1. cubic HfPdAgAl [F-43m, #216], (110) surface plane, slab thickness = 9.1 Å: MS-PBEl surface energy 1.46 J/m²